Simulation summary

Q: What does r²SCAN+rVV10 give for Fe5 Ir3 in R-3m?
A: The density is 13.57 g/cc, the energy relative to the most stable decomposition products is 146 meV/atom, the E_coh is 5.93 eV/atom and the DOS at the Fermi level is 0.84 per eV per atom.

Q: What does at 1064 nm, r²SCAN carried to HSE06's gap by Miller's rule give for O8 Rb3 Ta1 in I-42m?
A: The maximum SHG coefficient d for parallel pump and harmonic polarizations at 1064 nm is 0.53 pm/V, the powder d_eff (λ = 1064 nm) is 0.39 pm/V and the phase-matched figure of merit d_eff²/n³ at 1064 nm is 0.00 pm²/V².

Task: estimate the strained cells' levels (r²SCAN, without spin-orbit coupling) result for MgZnO2 in Pna21 (temperature: 900, bands: hse06, carriers: electrons, doping: 19).
Answer: electron deformation potential 3.2 eV

Task: estimate the r²SCAN result for Mg2SnS4 in Pnma.
Answer: K0 55 GPa

Task: estimate the r²SCAN result for Hf3ZrO in Cm.
Answer: magnetic moment per atom 0.00 μB/atom

Task: estimate the Boltzmann equation in r²SCAN+rVV10 result for I3 Nd1 Y1 in C2/m.
Answer: coherence fraction κC/(κP + κC) at 300 K from r2SCAN BTE calculations 3.86 %, κL anisotropy (max/min) at 300 K from the r²SCAN phonon BTE 5.94, lattice contribution to the thermal conductivity along the least conducting axis at 300 K, calculated by solving the BTE with the r²SCAN functional 0.54 W m-1 K-1, mean relative phonon linewidth at 300 K (BTE, r2SCAN) 1.58 % and isotropically averaged lattice contribution to the thermal conductivity at 300 K (vdW-corrected r2SCAN) 1.86 W m-1 K-1

Q: What does r²SCAN give for Cu4 Pd1 Tb1 in P-6m2?
A: The mean atomic volume is 15.2 Å3/atom.

Q: What does r²SCAN give for ordered Zr0.25Ti0.75Al in P4/mmm?
A: The spin polarization of the current (negative for minority spin) is 0.00 %, the lowest plasma frequency ωp along any direction is 3.29 eV, the ωp (maximum over directions) is 4.32 eV, the ρλ product is 12.2 10⁻¹⁶ Ω m², the ρ0λ along the optimal transport axis is 10.6 10⁻¹⁶ Ω m² and the resistivity–mean free path product along the least favorable axis is 17.3 10⁻¹⁶ Ω m².

Task: estimate the r²SCAN+rVV10 result for HgCdAsBr in Pmma.
Answer: magnetic moment per atom 0.00 μB/atom

Q: What does r²SCAN+rVV10 give for Cr1 Ta2 (001) in I4/mmm?
A: The work function is 4.28 eV.

Task: estimate the r²SCAN result for Fe5Sn7 in I4mm.
Answer: magnetic moment per atom 0.00 μB/atom

Task: estimate the BSE on r²SCAN result for Nb6 O29 Sr14 in P1 (element: O).
Answer: redshift of the first oxygen K-edge peak from the conduction band onset by the Bethe-Salpeter equation 1.4 eV and O K-edge linear dichroism 3.16 Mb

Q: What does r²SCAN+rVV10 give for Ba1 In1 in Cmcm?
A: The shear modulus G is 18 GPa and the Young's modulus is 45 GPa.

Q: What does r²SCAN give for Cu8 Rh1 in I4/mmm?
A: The phonon-limited resistivity at 300 K along the most conductive direction (r2SCAN, with any spin-orbit correction) is 4.42 micro-ohm cm.

Q: What does r²SCAN's bands fitted to HSE06's (with spin-orbit coupling) give for Ag1 Ga1 Mg2 Se4 in Pmn21 (temperature: 900, bands: hse06, carriers: holes, doping: 19)?
A: The band gap used in the calculation (HSE06 with spin-orbit coupling) is 2.52 eV.

Q: What does Boltzmann equation in the hybrid HSE06, with Ga's mass set to 27 give for Ga1 Te1 Y2 in Cmcm (temperature: 300, mass of: Ga, mass: 27.0) (remark: without scattering by electrons; metallic, and in good metals electrons carry most of the heat; the lattice part leaves out scattering by electrons, so may be too high)?
A: The ⟨κl⟩ (300 K, BTE, HSE06, one element assigned a different mass) is 8.16 W m-1 K-1, the lattice thermal conductivity along the most conductive direction at 300 K from the Boltzmann transport equation (HSE06, atomic mass of one element changed) is 10.49 W m-1 K-1, the smallest eigenvalue of κ_lat (HSE06, phonon BTE, T = 300 K, one element's mass altered) is 3.96 W m-1 K-1, the phonon thermal conductivity anisotropy (highest/lowest direction) at 300 K from the Boltzmann equation in HSE06, with mass substitution on one element is 2.65, the average isotopically pure lattice thermal conductivity at 300 K (BTE, HSE06, atomic mass of one element changed) is 8.30 W m-1 K-1 and the HSE06 phonon BTE thermal conductivity in the a direction at 300 K with a modified mass for one atomic species is 10.49 W m-1 K-1.